Computed values

Compound, Symmetry, Theory, Result
Cs₅BiMo₄O₁₆, "C2/c, #15", r2SCAN+SOC, spin splitting ΔEVB 0.00 meV; valence-band linear Rashba/Dresselhaus spin-splitting coefficient 0.00 eV Å; conduction-band spin splitting Δc 0.00 meV; conduction-band spin-splitting constant α 0.00 eV Å
Rb3PuF6, P21/c, r2SCAN shifted to the HSE06 gap, direct absorption onset at α = 1 μm⁻¹ 5.80 eV; computed excess of the optical onset over the energy gap 2.31 eV; direct absorption onset at α = 10 μm⁻¹ 6.14 eV; direct contribution to the absorption coefficient at 589 nm 0.00 per μm; maximum theoretical PV efficiency for a 0.5-micrometer-thick absorber (direct absorption only) 0.0 %
Rb₄LaNp₃Se₈, "R-3m, #166", r2SCAN+rVV10, Np-projected spin moment magnitude from a calculation with spin-orbit coupling 3.63 Bohr magnetons; net spin magnetic moment including spin–orbit interaction 11.64 μB per formula unit
ScRhPdPt, "Pmmm, #47", r²SCAN, 44 component of the elastic stiffness tensor in Voigt notation 110 GPa; 55 component of the elastic stiffness tensor in Voigt notation 115 GPa; 66 component of the elastic stiffness tensor in Voigt notation 101 GPa